Relaxed structures from a DFT study of randomly placed P atoms on Al sites in CuAl2 (I4/mcm); 2.9 per 100 lattice sites, or 4% of the Al sites

They can include metastable forms, forms that only their symmetry keeps from distorting, and reference structures, such as a clean host or a free molecule. Many lattices were held, and may come from another functional. Learned potentials proposed many of the starting structures, and made any amorphous part.

A periodic cell (134 Al, 70 Cu and 6 P atoms), relaxed in PBEsol with the lattice free:
210
Lattice="-11.9598 -5.9831 4.8281 -5.9807 11.962 -4.8351 -2.9945 -8.968 -12.0739" pbc="T T T"
Cu -8.926 3.012 -15.69
Al -7.992 -0.943 -14.506
Al -9.889 0.985 -14.51
Cu -9.048 -3.036 -13.328
Cu -11.976 -0.02 -13.301
Cu -8.908 2.996 -13.287
Al -3.961 -6.929 -12.088
Al -13.959 -4.993 -12.105
Al -16.986 -3.953 -12.149
Al -5.053 -3.934 -12.075
Al -18.918 -2.054 -12.145
Al -6.968 -2.024 -12.112
Al -9.946 -0.971 -12.128
Al -8.016 0.939 -12.094
Al -14.014 0.961 -12.08
Al -10.963 2.004 -12.099
Al -9.914 5 -12.069
Al -8.02 -5.025 -12.048
Al -11.058 -3.917 -12.008
Al -12.973 -2.012 -12.016
Al -15.924 -0.952 -12.048
Al -6.95 3.949 -11.998
Cu -8.963 -8.983 -10.852
Cu -11.96 -5.98 -10.857
Cu -5.965 -5.984 -10.867
Cu -17.931 -5.929 -10.871
Cu -15.017 -2.979 -10.855
Cu -8.995 -2.976 -10.903
Cu -11.957 0.011 -10.881
Cu -5.988 -0.011 -10.873
Cu -8.979 2.963 -10.866
Al -6.9 -9.912 -9.672
Al -16.967 -7.975 -9.668
Al -5.004 -7.998 -9.652
Al -7.991 -6.933 -9.715
Al -15.848 -5.087 -9.67
Al -9.912 -5.023 -9.714
Al -12.935 -3.937 -9.657
Al -6.961 -3.947 -9.715
Al -18.736 -3.788 -9.663
Al -11.005 -2.033 -9.666
Al -5.033 -2.036 -9.709
Al -9.904 0.924 -9.669
Al -15.882 1 -9.689
Al -12.903 2.05 -9.675
Al -11.006 3.955 -9.67
Al -8.066 5.012 -9.65
Al -9.968 -10.966 -9.64
Al -12.918 -9.923 -9.643
Al -10.997 -8.015 -9.618
Al -13.96 -6.962 -9.647
Al -4.004 -5.002 -9.613
P -16.963 -2.007 -9.645
Al -8.009 -0.994 -9.645
Al -13.981 -0.914 -9.648
Al -6.925 2.014 -9.647
Cu -17.932 -5.933 -8.467
Cu -14.987 -2.997 -8.465
Cu -8.946 -3.047 -8.452
Cu -17.934 -0.048 -8.461
Cu -11.936 0.007 -8.46
Cu -14.942 3.005 -8.469
Cu -8.973 2.963 -8.458
Cu -5.989 6.023 -8.468
Cu -11.982 -11.979 -8.437
Cu -14.97 -8.984 -8.447
Cu -8.95 -8.939 -8.438
Cu -11.93 -5.978 -8.439
Cu -6.027 -5.953 -8.43
Cu -5.979 -0.057 -8.449
P -9.966 -6.978 -7.261
Al -8.211 -5.208 -7.253
Al -12.936 -2.014 -7.266
Al -15.898 -0.959 -7.273
Al -13.987 0.959 -7.26
Al -16.97 2.019 -7.317
Al -5.022 2.008 -7.257
Al -6.922 3.928 -7.275
Al -9.924 5.018 -7.252
Al -8.023 6.937 -7.275
Al -14.012 -11.023 -7.241
Al -11.027 -9.969 -7.216
Al -12.948 -8.056 -7.23
Al -6.862 -8.055 -7.248
Al -15.901 -6.939 -7.247
Al -13.988 -5.04 -7.245
Al -1.994 -5.038 -7.194
Al -16.998 -3.952 -7.189
P -5.014 -3.999 -7.244
Al -11.038 -3.892 -7.238
Al -6.789 -2.218 -7.24
Al -9.909 -0.99 -7.248
Al -3.9 -0.911 -7.249
Al -8.018 0.908 -7.25
Al -11.005 2.041 -7.242
Al -12.913 3.933 -7.233
Al -6.934 9.933 -7.2
Cu -8.964 -8.908 -6.053
Cu -11.915 -5.992 -6.052
Cu -14.951 -2.994 -6.051
Cu -5.993 5.987 -6.051
Cu -11.977 -12.016 -6.015
Cu -14.96 -9.001 -6.02
Cu -6.047 -5.962 -6.049
Cu -8.928 -3.049 -6.047
Cu -3.007 -2.983 -6.034
Cu -5.968 -0.078 -6.048
Cu -17.922 0.017 -6.033
Cu -11.942 0.001 -6.045
Cu -14.997 2.981 -6.046
Cu -8.965 2.977 -6.046
Cu -11.971 5.981 -6.042
Cu -8.968 8.967 -6.049
Al -11.011 -8.025 -4.863
Al -4.023 -5.019 -4.885
Al -12.901 -3.941 -4.851
Al -8.002 -0.981 -4.851
P -18.93 1.999 -4.863
Al -6.926 2.005 -4.907
Al -5.027 3.943 -4.909
Al -8.035 5.031 -4.918
Al -9.946 6.938 -4.883
Al -14.065 -12.865 -4.814
Al -12.924 -9.951 -4.804
Al -13.994 -6.943 -4.849
Al -8.012 -6.916 -4.764
Al -15.896 -5.047 -4.829
Al -9.927 -5.007 -4.764
Al -6.952 -3.942 -4.762
Al -16.992 -2.033 -4.835
Al -10.986 -2.034 -4.838
Al -5.016 -2.017 -4.754
Al -13.96 -0.966 -4.837
Al -2.096 -0.895 -4.826
Al -15.846 0.915 -4.839
Al -9.897 0.965 -4.817
Al -3.991 0.999 -4.82
Al -12.902 2.058 -4.847
Al -17.146 3.783 -4.842
Al -10.971 3.965 -4.798
Al -14.003 5.024 -4.827
Al -6.944 8 -4.809
Cu -14.991 -8.992 -3.598
Cu -11.965 -5.995 -3.638
Cu -5.977 -5.981 -3.617
Cu -14.954 -2.981 -3.641
Cu -8.978 -2.977 -3.6
Cu -2.948 -3.004 -3.64
Cu -11.944 0.026 -3.628
Cu -5.99 0.046 -3.608
Cu -14.978 2.985 -3.643
Cu -3.041 3.018 -3.629
Cu -8.901 3.062 -3.611
Cu -6.039 5.942 -3.629
Cu -11.941 6 -3.619
Cu -8.965 8.938 -3.626
Al -12.928 -8.035 -2.47
Al -9.941 -6.946 -2.403
Al -13.97 -5.005 -2.436
Al -8.038 -5.034 -2.393
Al -11.022 -3.955 -2.389
Al -5.024 -3.931 -2.435
Al -12.904 -2.03 -2.424
Al -6.932 -2.018 -2.399
Al -9.931 -0.957 -2.41
Al -15.889 -0.936 -2.426
Al -3.944 -0.941 -2.391
Al -8.05 0.939 -2.415
Al -13.984 0.964 -2.423
Al -2.056 0.965 -2.422
Al -16.971 2.043 -2.373
Al -10.963 2.071 -2.417
Al -5.161 2.175 -2.414
Al -12.898 3.939 -2.438
P -6.923 3.935 -2.447
Al -15.923 5.012 -2.444
Al -3.916 5.092 -2.436
Al -9.814 5.218 -2.405
Al -14.004 6.924 -2.413
P -8.042 7.026 -2.417
Al -11.07 8.075 -2.428
Cu -11.977 -6.041 -1.209
Cu -14.937 -2.991 -1.229
Cu -8.979 -2.987 -1.183
Cu -11.946 0.015 -1.212
Cu -5.997 0.051 -1.203
Cu -14.933 2.983 -1.218
Cu -3.039 3.014 -1.224
Cu -8.896 3.055 -1.222
Cu -11.943 6.004 -1.211
Al -9.943 -5.043 0.006
Al -12.934 -3.96 -0.003
Al -6.938 -3.937 0.005
Al -11.03 -2.05 0.013
Al -5.025 -2.028 -0.005
Al -2.032 -0.955 0.026
Al -14.003 -0.941 -0.018
Al -8.026 -0.943 0.017
Al -15.916 0.963 0.005
Al -9.908 0.977 -0.011
Al -3.94 0.959 -0.024
Al -12.88 2.064 -0.009
Al -16.976 3.95 0.007
Al -6.932 2.023 0.064
Cu -11.981 -6.024 1.195
Cu -8.983 -2.994 1.226
Cu -11.958 0 1.203
Al -11.043 -3.95 2.399
Al -12.934 -2.037 2.401
Cu -11.984 -5.983 3.621

A periodic cell (134 Al, 70 Cu and 6 P atoms), relaxed in PBEsol with the lattice free:
210
Lattice="-2.9556 -3.0415 -12.1447 -2.9868 -14.932 2.3686 -14.8909 2.9939 2.4684" pbc="T T T"
Cu -5.952 -6.048 -10.93
Cu -8.942 -3.021 -10.907
Cu -3.001 -3.037 -10.933
Al -6.951 -15.97 -9.804
Al -7.971 -12.986 -9.77
Al -6.91 -9.973 -9.766
Al -7.996 -6.972 -9.757
Al -9.844 -11.063 -9.731
Al -11.064 -8.161 -9.736
Al -5.006 -8.072 -9.734
Al -9.875 -5.054 -9.705
Al -3.911 -5.088 -9.711
Al -12.857 -4.007 -9.702
Al -6.905 -3.998 -9.696
Al -10.981 -2.071 -9.663
Al -5.009 -2.064 -9.683
Al -13.971 -1.034 -9.684
Cu -8.972 -8.995 -8.554
Cu -8.935 -14.968 -8.538
Cu -5.966 -12.023 -8.543
Cu -12.017 -11.868 -8.53
Cu -14.774 -9.101 -8.509
Cu -17.855 -6.048 -8.484
Cu -11.901 -6.046 -8.503
Cu -5.949 -6.021 -8.5
Cu -14.879 -3.055 -8.471
Cu -8.922 -3.005 -8.483
Cu -2.963 -3.044 -8.516
Al -9.932 -12.91 -7.367
Al -7.987 -11.004 -7.374
Al -5.017 -9.981 -7.384
Al -6.932 -8.051 -7.38
Al -10.966 -15.908 -7.32
Al -18.871 -14.047 -7.307
Al -12.839 -13.998 -7.312
Al -6.907 -14.014 -7.308
P -15.903 -13.004 -7.297
Al -19.895 -11.071 -7.302
Al -16.911 -9.919 -7.312
Al -18.82 -8.056 -7.281
Al -15.821 -7.014 -7.278
Al -9.888 -6.997 -7.315
Al -3.933 -6.992 -7.288
Al -13.931 -5.08 -7.264
Al -7.982 -5.057 -7.283
Al -16.908 -3.999 -7.276
Al -10.954 -3.972 -7.289
Al -4.997 -3.994 -7.291
Al -12.857 -2.054 -7.263
Al -6.878 -2.044 -7.268
Al -15.831 -0.998 -7.279
Al -9.895 -0.991 -7.263
Al -14.129 -11.228 -7.238
Al -10.911 -9.954 -7.227
Al -12.834 -8.045 -7.228
Cu -14.901 -14.921 -6.101
Cu -8.933 -14.909 -6.113
Cu -17.831 -11.986 -6.095
Cu -11.92 -11.958 -6.1
Cu -6.008 -11.952 -6.096
Cu -14.868 -9.049 -6.081
Cu -8.871 -9.021 -6.082
Cu -5.94 -6.053 -6.074
Cu -17.863 -6.016 -6.057
Cu -11.888 -6.001 -6.065
Cu -14.883 -3.031 -6.054
Cu -8.9 -3.005 -6.066
Cu -2.966 -3.024 -6.092
Cu -11.907 -0.02 -6.04
P -7.973 -12.935 -4.955
Al -6.879 -15.944 -4.933
Al -16.914 -14.007 -4.896
Al -11.021 -14.014 -4.9
Al -4.965 -14.014 -4.925
Al -19.89 -12.942 -4.889
Al -9.739 -11.138 -4.878
Al -3.914 -11.085 -4.898
Al -18.826 -9.95 -4.863
Al -12.837 -9.93 -4.869
Al -6.731 -9.758 -4.893
Al -16.905 -8.046 -4.854
Al -10.919 -8.024 -4.86
P -4.971 -7.992 -4.866
Al -13.931 -6.958 -4.853
Al -8.024 -6.923 -4.886
Al -9.882 -5.004 -4.854
Al -3.888 -5.009 -4.862
Al -12.836 -3.961 -4.855
Al -6.856 -3.948 -4.878
Al -13.903 -12.929 -4.811
Al -15.826 -11.011 -4.798
Al -15.848 -5.057 -4.829
Al -16.911 -2.078 -4.829
Al -10.936 -2.043 -4.84
Al -4.962 -1.987 -4.834
Al -13.924 -0.991 -4.833
Al -7.941 -0.948 -4.839
Al -15.82 0.912 -4.833
Cu -8.944 -14.908 -3.714
Cu -17.859 -11.992 -3.668
Cu -11.871 -11.948 -3.672
Cu -5.988 -11.929 -3.686
Cu -8.876 -8.987 -3.678
Cu -3.026 -8.997 -3.69
Cu -5.943 -6.014 -3.682
Cu -14.873 -8.969 -3.637
Cu -17.918 -6.017 -3.624
Cu -11.895 -5.989 -3.641
Cu -14.86 -3.013 -3.632
Cu -8.883 -2.981 -3.648
Cu -2.952 -2.966 -3.65
Cu -11.898 -0.005 -3.618
Al -4.988 -15.939 -2.554
Al -6.914 -13.99 -2.645
Al -9.906 -12.911 -2.462
Al -3.984 -12.95 -2.453
Al -7.974 -10.967 -2.454
Al -10.909 -9.945 -2.475
Al -3.926 -6.954 -2.494
Al -7.961 -5.012 -2.451
Al -2.017 -5.032 -2.45
Al -4.995 -3.939 -2.463
Al -12.847 -13.98 -2.438
Al -15.824 -12.907 -2.448
Al -13.908 -11.001 -2.435
Al -16.895 -9.952 -2.434
Al -5.01 -9.992 -2.391
Al -12.843 -8.022 -2.434
Al -6.903 -8.022 -2.408
Al -9.857 -6.951 -2.441
Al -15.847 -6.933 -2.431
Al -13.921 -5.043 -2.419
Al -16.876 -3.959 -2.426
Al -10.94 -3.935 -2.443
Al -12.845 -2.04 -2.406
Al -6.858 -1.99 -2.427
Al -15.83 -0.985 -2.416
Al -9.885 -0.969 -2.416
Al -3.746 -0.846 -2.426
Al -13.941 0.935 -2.396
Cu -8.841 -14.852 -1.251
Cu -2.98 -8.975 -1.262
Cu -5.933 -5.968 -1.263
Cu -6.042 -12.069 -1.223
Cu -17.853 -11.966 -1.229
Cu -11.873 -11.94 -1.218
Cu -14.889 -8.963 -1.212
Cu -8.932 -8.991 -1.217
Cu -11.888 -5.988 -1.218
Cu -14.875 -3.008 -1.201
Cu -8.903 -2.963 -1.222
Cu -2.976 -2.98 -1.229
Cu -11.91 0.012 -1.188
Cu -5.894 0.073 -1.216
P -4.947 -14.009 -0.07
Al -7.978 -6.922 -0.072
Al -9.871 -4.99 -0.057
Al -10.992 -14.008 -0.029
Al -13.935 -12.899 -0.031
Al -9.79 -11.08 -0.016
Al -15.848 -11 -0.004
Al -3.937 -11.005 -0.028
Al -12.855 -9.917 -0.009
Al -6.87 -9.877 -0.016
Al -16.942 -8.034 0.01
Al -10.941 -8.005 -0.006
Al -4.977 -7.981 -0.045
Al -13.922 -6.931 -0.012
Al -2.034 -6.946 -0.033
Al -15.845 -5.043 0.003
Al -3.929 -5.027 -0.014
Al -12.838 -3.956 0.005
Al -0.958 -3.971 -0.012
Al -6.906 -3.942 -0.011
Al -10.95 -2.027 0.002
Al -4.987 -1.984 -0.023
Al -13.911 -1.005 0.015
Al -7.976 -0.94 0
Al -15.796 0.88 0.048
P -8.033 -12.851 0.076
Al -2.05 -0.994 0.053
Al -9.896 0.962 0.054
Cu -17.912 -11.956 1.205
Cu -11.904 -11.961 1.199
Cu -6.041 -11.985 1.172
Cu -14.888 -8.972 1.208
Cu -2.976 -8.983 1.171
Cu -8.929 -8.937 1.199
Cu -11.846 -5.986 1.217
Cu -5.997 -5.976 1.173
Cu -14.885 -3.023 1.23
Cu -8.934 -3.01 1.22
Cu -11.937 -0.007 1.24
Al -10.965 -9.948 2.342
P -9.856 -6.891 2.346
Al -15.87 -12.897 2.413
Al -13.947 -10.988 2.422
Al -16.891 -9.907 2.416
Al -12.894 -8.004 2.38
Al -15.832 -6.926 2.415
Al -13.891 -5.037 2.436
Al -10.992 -3.913 2.435
Al -6.919 -13.984 2.478
Al -9.925 -12.888 2.457
Al -8.02 -10.927 2.456
Al -12.886 -2.029 2.455
Al -13.964 0.951 2.471
Cu -17.945 -11.957 3.613
Cu -11.962 -11.903 3.646
Cu -14.873 -8.968 3.649

A periodic cell (134 Al, 70 Cu and 6 P atoms), relaxed in PBEsol with the lattice free:
210
Lattice="11.9946 -5.9959 -0.0159 -2.9813 -8.9272 12.0661 -2.9518 -8.9324 -12.0629" pbc="T T T"
Cu -2.937 -8.957 -10.84
Al 6.967 -13.937 -9.636
Al 4 -12.853 -9.589
Al 2.073 -10.956 -9.598
Al -0.858 -9.838 -9.635
Cu 9.024 -14.967 -8.468
Cu 3.008 -14.88 -8.464
Cu 0.004 -11.92 -8.466
Cu 6.032 -11.924 -8.426
Cu 3.04 -8.932 -8.439
Al 6.99 -15.908 -7.302
Al -0.967 -13.933 -7.252
Al 2.069 -12.852 -7.251
Al 5.083 -13.983 -7.231
Al 8.06 -12.913 -7.24
Al 3.999 -10.971 -7.223
Al -1.949 -10.948 -7.192
Al 0.996 -9.88 -7.221
Al 6.976 -9.901 -7.228
Al -0.932 -7.997 -7.225
Cu 6.028 -17.948 -6.086
Cu 3.016 -14.908 -6.054
Cu 9.001 -14.952 -6.049
Cu 0.051 -11.926 -6.033
Cu 6.037 -11.948 -6.017
Cu 3.034 -8.942 -6.023
Cu 0.037 -5.955 -6.033
Al 2.096 -16.96 -4.855
Al 8.08 -17.004 -4.85
Al 5.057 -15.911 -4.85
Al 7.035 -19.946 -4.834
Al -0.907 -15.797 -4.829
Al 6.962 -14.004 -4.836
Al 1.003 -13.944 -4.828
Al -2.002 -12.919 -4.813
Al 3.976 -12.875 -4.836
Al 2.074 -10.986 -4.817
Al 8.075 -11.003 -4.819
Al -0.922 -9.884 -4.809
Al 5.07 -9.908 -4.801
Al 0.982 -8.002 -4.833
Al 6.982 -8.027 -4.813
Al -2.013 -6.909 -4.84
Al 3.992 -6.92 -4.822
Al -0.932 -3.926 -4.819
Cu 6.033 -17.973 -3.646
Cu -3.02 -15.01 -3.6
Cu 3.021 -14.935 -3.642
Cu 9.015 -14.932 -3.639
Cu 6.031 -11.953 -3.608
Cu 0.021 -11.942 -3.618
Cu 9.041 -8.963 -3.615
Cu 3.024 -8.943 -3.613
Cu 0.036 -5.958 -3.631
Al 6.973 -15.917 -2.498
Al 5.056 -13.993 -2.478
Al 5.219 -20.055 -2.385
Al 2.1 -18.862 -2.407
Al -1.925 -16.929 -2.367
Al 4.016 -16.948 -2.407
Al 1.006 -15.853 -2.397
Al -0.944 -13.981 -2.407
Al 2.066 -12.892 -2.419
Al 8.055 -12.909 -2.407
Al -3.884 -12.834 -2.415
Al -1.995 -10.96 -2.419
Al 3.986 -10.997 -2.414
Al 9.975 -11.011 -2.44
Al 0.969 -9.896 -2.416
Al 6.988 -9.91 -2.404
Al -0.945 -7.999 -2.42
Al 5.071 -8.014 -2.398
Al 11.096 -8.003 -2.422
Al 2.078 -6.907 -2.418
Al 8.048 -6.94 -2.419
Al 4.002 -5.018 -2.411
Al 1.008 -3.928 -2.417
P -4.995 -15.813 -2.33
Cu 3.064 -20.884 -1.212
Cu 0.08 -17.936 -1.211
Cu 6.045 -17.901 -1.221
Cu -2.999 -14.897 -1.203
Cu 3.073 -14.916 -1.209
Cu 8.972 -14.935 -1.225
Cu 6.035 -11.987 -1.197
Cu 0.019 -11.938 -1.204
Cu 3.015 -8.965 -1.207
Cu 9.038 -8.939 -1.206
Cu 0.03 -5.967 -1.234
Cu 6.018 -5.928 -1.202
Cu 3.099 -3.001 -1.209
Al -0.914 -3.918 -0.075
Al 1.016 -2.017 -0.056
Al 0.892 -20.055 -0.003
Al 6.992 -19.904 0.049
Al -1.997 -18.764 -0.008
Al 4.015 -18.846 -0.023
Al 2.105 -16.952 -0.007
Al 8.099 -17.018 -0.013
Al -3.913 -16.902 0.019
Al -0.914 -15.858 0.006
Al 5.221 -15.729 -0.015
Al 1.007 -13.969 0.002
P 7.011 -13.951 -0.024
Al -1.997 -12.887 0.008
Al 3.936 -12.84 -0.003
Al 2.041 -10.969 -0.002
Al 8.086 -10.959 -0.017
Al -0.947 -9.884 -0.01
Al 5.074 -9.896 -0.012
Al 0.967 -7.984 -0.001
Al 6.983 -7.986 0
Al -1.984 -6.891 -0.033
Al 3.946 -6.936 -0.02
Al 10.003 -6.946 0.018
Al 8.103 -5.074 0.01
Al 2.025 -5.014 -0.005
P 5.036 -3.954 -0.018
Al 5.059 -21.824 0.063
Cu 2.992 -20.85 1.203
Cu 0.061 -17.911 1.196
Cu 6.027 -17.851 1.199
Cu 8.995 -14.951 1.16
Cu -2.965 -14.896 1.218
Cu 3.079 -14.908 1.193
Cu 0.021 -11.918 1.213
Cu 6.006 -11.933 1.191
Cu 3.011 -8.946 1.206
Cu 9.051 -8.947 1.216
Cu 0.016 -5.908 1.193
Cu 5.991 -5.925 1.182
Cu 2.997 -2.961 1.191
Al 7.993 -12.965 2.286
Al 9.919 -11.068 2.308
Al 5.06 -19.905 2.407
Al 2.086 -18.828 2.411
Al -1.946 -16.889 2.428
Al 4.011 -16.923 2.398
Al -5.023 -15.815 2.431
Al 1.007 -15.837 2.395
Al -0.918 -13.95 2.428
Al 2.073 -12.875 2.406
Al -3.927 -12.846 2.439
Al -2.03 -10.964 2.405
Al 3.98 -10.973 2.407
Al 0.948 -9.855 2.397
Al 6.976 -9.888 2.409
Al 5.04 -7.987 2.398
P 11.027 -7.984 2.361
Al -0.974 -7.947 2.396
Al 2.039 -6.868 2.393
Al 7.997 -6.915 2.422
Al 3.964 -4.978 2.354
Al 0.817 -3.767 2.392
Al 6.983 -15.885 2.454
Al 5.059 -13.97 2.455
Cu 6.036 -17.909 3.63
Cu -2.97 -14.886 3.628
Cu 3.024 -14.895 3.625
Cu 9.003 -14.875 3.594
Cu 0.039 -11.898 3.622
Cu 6.058 -11.925 3.603
Cu 9.028 -9.019 3.594
Cu 2.987 -8.922 3.61
Cu -0.061 -5.89 3.6
Al 0.946 -7.947 4.738
Al 6.988 -19.943 4.828
Al 2.092 -16.935 4.83
Al 8.079 -16.936 4.835
Al 5.052 -15.892 4.829
Al -0.901 -15.822 4.836
Al 6.958 -14.03 4.812
Al 1.01 -13.925 4.831
Al 3.989 -12.852 4.831
Al -2.005 -12.835 4.829
Al 2.065 -10.963 4.832
P 8.014 -10.982 4.821
Al -0.959 -9.866 4.753
Al 5.008 -9.877 4.808
Al 6.933 -7.982 4.786
Al 3.917 -6.888 4.811
Al -2.188 -6.74 4.814
Al -0.894 -3.903 4.89
Cu 6.04 -17.898 6.043
Cu 3.054 -14.912 6.038
Cu 0.045 -11.871 6.04
Cu 6.075 -11.938 5.988
Cu -2.91 -8.881 6.033
Cu 2.96 -8.931 6.027
Cu -0.046 -6.026 6.034
Al 7.046 -15.862 7.235
Al 5.112 -13.979 7.214
Al -0.897 -13.946 7.222
Al 2.124 -12.891 7.226
Al 8.061 -12.924 7.223
Al -2.028 -10.965 7.242
Al 4.068 -10.985 7.216
P 1.07 -9.956 7.211
Al 6.976 -9.926 7.203
Al -0.72 -8.206 7.177
Cu 0.055 -11.917 8.431
Cu 6.097 -11.94 8.432
Cu 3.021 -8.931 8.414
Cu 3.053 -14.914 8.453
Cu -2.854 -8.86 8.462
Al 2.077 -10.946 9.544
Al 6.965 -14.003 9.63
Al 4.024 -12.863 9.57
Al -0.895 -9.91 9.681
Cu 9.027 -14.877 10.846
